Simulation summary

Al2BAs3 (Imm2, #44) by DFT (LDA) (remark: doubtful: it includes the strain energy of another functional's geometry) -> enthalpy of formation -0.2 eV/atom
InAt3 (C2/m, #12), atomically thin sheet, 1-layer by r²SCAN+D3(BJ) -> enthalpy of formation -0.7 eV/atom
Al4Ca3SrO10 (P1, #1) by DFT (r2SCAN) -> enthalpy of formation -3.3 eV/atom
Zn3Pt4Ta (P4/mmm, #123) by PET-MAD-S 1.6 (machine-learned potential) -> enthalpy of formation -0.7 eV/atom